Computed values

Al(C2H5)3 adsorbed on an Al/Ni-terminated NiAl(110) slab already carrying 2.4 dmap per nm², 1.64 nm² cell, dmap: 1-dimethylamino-2-propoxide by r2SCAN+rVV10//rev-vdW-DF2 (remark: the same calculation in rev-vdW-DF2 missed its lab check on clean surfaces; it may split as it lands; the layer has a lower arrangement that the search missed; the clean surface's cell may differ in width; it binds differently on the clean surface) -> change in adsorption energy from the clean surface (positive if weaker) 0.82 eV
an O vacancy with added 2 H near the interface of amorphous ZrO2 on amorphous SiO2, 1.2 Å into the amorphous ZrO2 from interface 1 by r2SCAN (remark: one site in one model; the defect moves or rebonds away from this site; a lower structure may be missing; the passivant doesn't stay bonded at the defect; a nearby site is lower; a lower state of another sort isn't counted; not checked against measurements) -> binding energy (positive if bound) relative to 2 free H atoms (Fermi level at the VBM of amorphous ZrO2) 8.32 eV, binding energy (positive if bound) relative to 2 free H atoms (Fermi level at mid-gap of amorphous ZrO2) 4.32 eV
transition state in the aqueous oxidation of the Ge-Ge bond of Ge(GeH3)2(OH)-GeH3 (a cluster model of germanium) by H2SO5, 3 further explicit waters, etchant at 1 mol/L, its parts already together, one-step oxidation; at this point: 2 Ge-O bonds form, Ge-Ge breaks, O-O breaks and H transfer by B3LYP-D4/C-PCM -> Ge-Ge distance (bond to the leaving group) 2.574 Å, magnitude of the imaginary frequency 520 cm-1, Ge-O distance (forming bond) 2.368 Å, angle between the forming bond and the bond to the leaving group 61 degrees
α-GaN, (Li_Ga–P_N) defect complex, charge -2, C3v symmetry, local vibrational mode: the highest of 7, mostly of atoms other than the defect's Li by HSE06 at r2SCAN's lattice (remark: may lie within the host's longitudinal optical band) -> harmonic wavenumber 776 cm-1
Ge(111) with a monolayer of H (one on each outermost Ge atom), etch step (*Ge)GeH2(OH) + HCl(g) → *GeH + GeH2Cl(OH)(g) (HCl breaking the last Ge-Ge back bond), 1.25 nm² cell by transition-state theory on HSE06-D3(BJ)//r2SCAN+rVV10 with a CCSD(T) cluster correction (remark: r2SCAN+rVV10 missed its lab check on barriers) -> log10 of the rate of crossing the barrier in s⁻¹ (from the gas at 1 Torr, per free site, 25 °C) -23.1, log10 of the rate of crossing the barrier in s⁻¹ (from the gas at 1 Torr, per free site, 250 °C) -12.1, log10 of the rate of crossing the barrier in s⁻¹ (from the gas at 1 Torr, per free site, 600 °C) -6.1, log10 of the rate constant of crossing the barrier in s⁻¹ (from the adsorbed state, 25 °C) -19.0, log10 of the rate constant of crossing the barrier in s⁻¹ (from the adsorbed state, 250 °C) -5.7, log10 of the rate constant of crossing the barrier in s⁻¹ (from the adsorbed state, 600 °C) 1.4
amorphous GaZnO_x (Ga/Zn = 1/5), H atom (neighbours Zn at 1.62 Å (which has 3 O), Zn at 1.73 Å (3 O); nearest O at 2.55 and 2.76 Å) at an O vacancy holding one H (charge 0; as H on metal; the missing O was bonded to 4 Zn; nearest metals Zn at 1.8 Å, Zn at 1.9 Å, Zn at 2.1 Å, Zn at 2.4 Å and Zn at 3.6 Å) by r2SCAN (remark: not checked against measurements; a learned potential made the glass; this form is never the stable one in HSE06) -> isotropic ¹H hyperfine coupling 3.5 MHz, principal ¹H hyperfine value (smallest in size) 2.3 MHz, principal ¹H hyperfine value (middle in size) 3.0 MHz, principal ¹H hyperfine value (largest in size) 5.3 MHz
reaction MoH2Cp2* + O* → MoH2(Cp)* + cyclo[CH(O)CHCHCHCH]* on Mo(321) by harmonic transition-state theory on RPBE//rev-vdW-DF2 (remark: an adsorbate's ring lies on the surface, and has nearly left its metal; the path's real top is probably higher; only an estimate, as no saddle converged) -> log10 of the forward rate constant in s⁻¹ (200 °C, per site at unit coverages) -14.3, log10 of the forward rate constant in s⁻¹ (300 °C, per site at unit coverages) -9.5, log10 of the forward rate constant in s⁻¹ (400 °C, per site at unit coverages) -6.2
clean Ir(100) surface after uptake of 3.4 N atoms/nm², reaction NH3(g) → N(surface) + 3/2 H2(g), 1.18 nm² cell by r2SCAN+rVV10 (remark: this method missed its lab check; a rebuilt layer, which a real surface needn't reach) -> mean reaction energy (from zero up to this coverage) 0.61 eV
gaseous NbCl5(OH2), name: aquapentachloroniobium by binary-encounter-Bethe (BEB) theory on G0W0 levels//ωB97X-D3(BJ) (remark: not checked against measurements) -> electron-impact ionization rate coefficient (Maxwellian electrons, kT = 2 eV) 4.7e-16 m³/s, electron-impact ionization rate coefficient (Maxwellian electrons, kT = 3 eV) 4.6e-15 m³/s, electron-impact ionization rate coefficient (Maxwellian electrons, kT = 5 eV) 3.2e-14 m³/s, electron-impact ionization rate coefficient (Maxwellian electrons, kT = 10 eV) 1.7e-13 m³/s
GaAs in F-43m, interstitial H at the Ga core of the Frank partial of vacancy type, Burgers vector 1/3⟨111⟩, line along ⟨110⟩, fault plane (111), lowest core structure found, one defect per 16.0 Å of line by dielectric-dependent r2SCAN hybrid on r2SCAN geometries (remark: the same calculation in r2SCAN missed its lab check in Si; includes the potential of a charged line, which depends on the cell) -> binding energy to the dislocation (positive if they attract, charge +1) 1.36 eV
wet-etch step in which H3PO4 in water breaks the Ga-P bond of the GaP cluster model Ga(OH)2(H2O)-PH2, 2 further explicit waters, etchant at 1 mol/L, a path on which the metal first binds the new group by PBE0-D3(BJ)/SMD//B3LYP-D4 (remark: this method missed its lab check; the change with temperature is unreliable; the metal has fewer neighbors than in many solids, so may react far more easily than its film; the metal may hold too few waters; ωB97M-V's barriers on metals are below measured ones) -> log10 of the Eyring rate per bond in s⁻¹ (80 °C, 1 mol/L of etchant) 4.9, log10 of the Eyring rate per bond in s⁻¹ (160 °C, 1 mol/L of etchant) 6.3
gaseous TeMe(CF3), name: methyl(trifluoromethyl)tellurium by G0W0@ωB97X-D3(BJ)//ωB97X-D3(BJ) (remark: not checked against measurements) -> binding energy of occupied level 2 (counted from the highest, with levels of like energy grouped) 11.3 eV, binding energy of occupied level 3 (counted from the highest, with levels of like energy grouped) 12.2 eV, binding energy of occupied level 4 (counted from the highest, with levels of like energy grouped) 15.1 eV, binding energy of occupied level 5 (counted from the highest, with levels of like energy grouped) 15.2 eV, binding energy of occupied level 6 (counted from the highest, with levels of like energy grouped) 15.7 eV, binding energy of occupied level 7 (counted from the highest, with levels of like energy grouped) 16.8 eV
the reaction Rh(EtCp)(cod)* → Rh(cyclo[CH2CH2CHCHCH2CHCHCH])(EtCp)* + H* on Rh(211) precovered with 11.2 H per nm², 1.78 nm² cell, cod: 1,5-cyclooctadiene by r2SCAN+rVV10//rev-vdW-DF2 (remark: the same calculation in rev-vdW-DF2 missed its lab check on clean surfaces' barriers; the barrier may be too high, as the path starts above the reactants' lowest state; the slab's lower magnetic state isn't used) -> energy of the transition state relative to the gas-phase reactant -2.07 eV, energy of the transition state less that on the clean surface, both relative to the gas 1.30 eV
Mo substituting for Si at the coincidence interface of Si-terminated CoSi2(111) with two sheets of graphene, one solute atom per 1.10 nm², matched at 3:7 surface cells, rotated by 10.9°, graphene strained by 0.1% and 0.1% by r2SCAN+rVV10 (remark: not checked against measurements; an idealized interface, with no sites tried inside the graphene) -> free-surface segregation energy from a substitutional site in bulk CoSi2 (negative if bound) (solute on the CoSi2 fracture surface) -0.24 eV
Ni2Si in Pnma, Ca diffusion via vacancies, on Ni's site, paired with a vacancy of Ni, axes b < a < c by r2SCAN (remark: not checked against measurements) -> solute-vacancy binding energy (positive if they attract) 0.52 eV
non-crystalline La2Si2O7, reaction Si-O + HF → Si-F + H-O of one molecule with one Si-O bond, at one 1.64 Å bond picked for a low product, with the attacked Si bonded to 4 O, and the leaving O to 1 Si and 2 La at angles of 96° and 108° to the bond, with the molecule beside it, before it reacts by r2SCAN+rVV10 (remark: a learned potential made the glass; other bonds change too) -> Bader charge of the attacked Si 3.21 e, Bader charge of the leaving O -1.52 e, Bader charge of the molecule's F -0.81 e, Bader charge of the transferred H 0.72 e
amorphous mixed oxide of indium, gallium and zinc in the atomic proportions 2:1:1, O atom (bonded to 2 In and 1 Ga; to 3 In and 1 Ga without the defect; 3.10 Å from the defect) at interstitial H (charge -1; as H on metal; nearest metals In at 1.8 Å, In at 2.1 Å, In at 2.8 Å, Ga at 3.1 Å and In at 3.2 Å) by r2SCAN (remark: not checked against measurements; a learned potential made the glass; usually not the lowest form at this charge; without the cell's charged background, about 0.2 eV higher per unit of positive charge; with the core hole its sign may differ) -> initial-state O 1s binding-energy shift (relative to its element's mean in the defect-free film) -0.31 eV, initial-state O 1s binding-energy shift (relative to the same atom without the defect) -0.26 eV
amorphous Ga2O3, O atom (bonded to 3 Ga; 2.66 Å from the defect) at an O vacancy holding one H (charge +1; as H on metal; the missing O was bonded to 3 Ga; nearest metals Ga at 1.8 Å, Ga at 2.2 Å, Ga at 2.3 Å, Ga at 3.1 Å and Ga at 3.6 Å) by r2SCAN (remark: such values missed their lab check; a learned potential made the glass) -> quadrupole coupling C_Q of ¹⁷O 6.13 MHz, field-gradient asymmetry η 0.74
2-atom Pt cluster on β-Si3N4(10-10) with 4.5 NH2 and 4.5 NH per nm², lowest form found, unreacted with the surface by r2SCAN+rVV10 (remark: this method missed its lab check; an atom lies within the surface; may include a change of the surface itself; a lower flat form between the capping groups may have been missed) -> binding energy per atom against isolated adatoms (positive if bound) 0.66 eV, energy to detach one atom as an isolated adatom 1.31 eV
2H-MoS2 (P63/mmc) containing 2.3×10²¹ cm⁻³ substitutional Sb_S defects (6.25% of S sites), bulk layered crystal, periodic array of neutral dopants, at the undoped r2SCAN+rVV10 lattice, no spin-orbit coupling by r2SCAN on r2SCAN+rVV10 geometries (remark: not checked against measurements; its carriers are neither clearly free nor bound) -> calculated change in the band gap on doping (between the host-like band edges) -0.172 eV
Mg3CdTe4 in P-43m, O_Te, an ordered alloy by HSE06 (remark: a charge may not be stable) -> lowest stable charge -2 e
InGaZnO4 (amorphous, surface OH: 6.9 nm⁻²), band of the wag of CH2 bonded to C and Zn (mixed with the rock of CH3 bonded to C; one mode per cell) at the reacting site before the step O-H* + O-ZnEt* → (O)2Zn* + C2H6 (earlier: ZnEt2 binds at O-H and loses Et as C2H6), 1.2 nm² cell by r2SCAN+rVV10 (remark: one small patch, and a learned potential made the glass) -> share of the named motion in the band 50 %
polar orthorhombic Hf0.5Zr0.5O2 (space group Pca2₁), (101) film at -1% biaxial strain, one quasi-random Hf16Zr16O64 cell, lowest unconstrained path found for polarization reversal in 32 formula units by r2SCAN (remark: not checked against measurements) -> switching barrier 56.9 meV per formula unit
N substituting for O near the interface of Al2O3 on GaN(0001), 2.7 Å into the amorphous Al2O3 from interface 1, the Ga face, (0001), of GaN against Al2O3, at a site bonded to 3 Al by r2SCAN (remark: one site in one model; one charge is only metastable; the glass itself may hold the carrier; includes a wider rearrangement of the stack; not converged with the cell's size; the same calculation in HSE06 missed its lab check) -> transition level above valence band of GaN (+1/0) -0.51 eV
rocksalt MgO with 2 Al_Mg and 2 Li_Mg per 16 f.u., lowest arrangement found, stress-free, space group P4/mmm, pseudocubic axes a ≤ b ≤ c, single domain at 0 K and fixed strain by LDA (remark: not checked against measurements; r2SCAN+rVV10 misses the rise in permittivity seen in real (Be,Mg)O films) -> permittivity between fields of ±1 MV/cm (along a) 14.0, polarization induced by 1 MV/cm (along a) 1.15 μC/cm², energy density stored at 1 MV/cm (along a) 0.58 J/cm³
cubic diamond (C), Zn_C, net spin 3 μB at charge +1 and 2 μB at charge 0 by DD-r2SCAN + one-dimensional multiphonon theory with HSE06 coupling (remark: the spin is unsure; other routes probably dominate; such values missed their lab check badly, and real capture can be far faster) -> direct multiphonon capture cross-section at 300 K (hole capture at charge 0) 3.4e-20 cm²
Li-for-Ni substitution in amorphous Ni50Ta50, mean over sites by r2SCAN (remark: not checked against measurements; a learned potential made the glass; only 2 sites gave a value) -> substitution energy (against bulk Li and bulk Ni) 1.34 eV
amorphous InZnO_x (In/Zn = 1/1), In atom (bonded to 4 O; to 5 O without the defect; 2.71 Å from the defect) at an O vacancy (charge +2; the missing O was bonded to 4 In; nearest metals In at 2.6 Å, In at 2.7 Å, In at 2.7 Å, In at 2.8 Å and Zn at 3.4 Å) by LAK on r2SCAN geometries (remark: such values missed their lab check, which had only other elements; a learned potential made the glass; includes a lasting rearrangement of the glass) -> quadrupole coupling C_Q of ¹¹⁵In -181 MHz
hydroxylated anatase TiO2(001), with 4.7 terminal OH per nm², reaction O-TiBr3* + H2O → O-TiBr2(OH)* + HBr (co-reactant's ligand exchange; following O-H* + TiBr4 → O-TiBr3* + HBr; the grafted Ti is bonded to one O and one OH of the surface), 1.28 nm² cell by r2SCAN+rVV10 (remark: the saddle covers only part of the step; the saddle may be that of another motion) -> zero-point correction to the activation barrier (from the adsorbed state) -0.14 eV, zero-point correction to the transition-state energy (relative to the separated reactants) -0.05 eV
monoclinic HfO2 in P21/c, (Lu_Hf–Sc_Hf) defect complex, charge -1, spin 1/2, about C1 symmetry, nucleus: Lu with 7 O at 2.14 to 2.33 Å, part of the defect, 2.24 Å from the atom with the most spin by HSE06 (remark: this charge is never the stable one; the isotropic part lacks core polarization) -> isotropic ¹⁷⁵Lu hyperfine coupling a -34.7 MHz, axial ¹⁷⁵Lu hyperfine coupling b (A∥ = a + 2b) 1.39 MHz
MgO in Fm-3m, V on Mg's site, charge +1, 2 unpaired electrons by PBEsol (remark: sensitive to a small gap between the defect's levels) -> on-site force constant of V (softest direction) 19.4 eV/Å², on-site force constant of V (intermediate direction) 19.4 eV/Å², on-site force constant of V (stiffest direction) 21.9 eV/Å²
PbZrO3 in Pbam, Si on Pb's site, on the 4g site with 4 O neighbours at a mean 2.50 Å by DD-RSH-CAM (remark: this charge state isn't settled) -> distance from the Si atom to its nearest neighbour, O (charge +2) 1.64 Å, displacement of the Si atom from the lattice site (charge +2) 0.72 Å, distance from the Si atom to its nearest neighbour, O (charge 0) 1.75 Å, displacement of the Si atom from the lattice site (charge 0) 0.60 Å, distance from the Si atom to its nearest neighbour, O (charge -2) 1.74 Å, displacement of the Si atom from the lattice site (charge -2) 0.62 Å